First-principles data

According to AM05, C2 Si1 Ta2 V1 [I4mm] has a density of states within about 0.4 eV of the Fermi energy of 0.419 states/eV per atom.
At the hybrid DFT (HSE06) level, the (100) surface of YSc2N3 [P4/nmm] (9.8 Å film) shows a calculated E_g of 1.37 eV.
At the MACE-MPA-0 (machine-learned potential) level, a Li_Cu center in Cr2 Cu1 S4 [Fd-3m] (1 in 4) shows a ΔE_sub of -1.23 eV.
According to DFT (r2SCAN), a Pt_i^{×} center in P1 Pt3 Se4 Y8 [R-3m] (32-atom cell) has a density of states within about 0.4 eV of the Fermi energy of 0.550 states/eV per atom.
At the DFT (r2SCAN) level, Hf1 La1 O6 Sb1(11-20) surface [P312] (5.4 Å film) shows a surface energy per unit area of 1.27 J/m².
According to DFT (r2SCAN), Bi1 Cs2 I6 In1 [R-3] has a calculated direct band gap of 0.865 eV.
According to SCAN+rVV10, a Hf_Zr center in Se4 Te1 Zr1 [P2/m] (1 in 4) has a median optical excitation energy of 2.691 eV.
According to r2SCAN+rVV10, an Os_Fe center (site 1 of 5) in Fe11 Si1 [C2/m] (1 in 33) has a density of states within about 0.4 eV of the Fermi energy of 0.609 states/eV per atom, a spin polarization near E_F of -33.71 %, a net μ_spin per cell of 82.75 Bohr magnetons and a largest atomic spin magnetic moment of 2.808 Bohr magnetons.
At the WC level, Mg1 P4 [P21/c] shows an energy at which optical absorption first reaches 10 per micrometre of 2.096 eV, a reflectivity R(λ = 589 nm) of 36.28 %, an index of refraction at 589 nm of 3.968, an optical constant k at λ = 589 nm of 0.476, an index of refraction at 193 nm of 1.693 and an optical constant k at λ = 193 nm of 2.841.
According to DFT (r2SCAN), Pb substituting for In in YScInN3 [Pmmn] (1 in 8) has a ΔE_sub of 2.45 eV.
At the DFT (PBEsol) level, Ba2 In1 Zn6 [P-3m1] shows a Debye temperature Θ_D from the average sound velocity of 184.5 K.
According to vdW-DF-cx, Mo1 Nb1 Se3 Te1 [Pmn21] (remark: doubtful: it includes the strain energy of another functional's geometry) has an enthalpy of formation of -0.63 eV/atom.
According to r2SCAN+SOC, ScNi4As2 [P42/mnm] has a density of states within about 0.4 eV of the Fermi energy of 0.708 states/eV per atom.
At the hybrid DFT (HSE06) level, ordered ZnSiP0.5Sb0.5As [C2] shows an enthalpy of formation of -0.23 eV/atom.
At the DFT (r2SCAN) level, Ta [Im-3m] (remark: doubtful: two programs disagree under PBEsol) shows an index of refraction at 589 nm of 1.811, an optical constant k at λ = 589 nm of 2.126 and an optical constant k at λ = 193 nm of 3.366. In experiments on Ta (Im-3m), the refractive index is 2 (at 1600 nm, bulk).
At the PET-OMAD-S (machine-learned potential) level, the (10-10) surface of Ca2MgAg3 [P-3m1] (4.3 Å film) shows a surface energy per unit area of 0.74 J/m².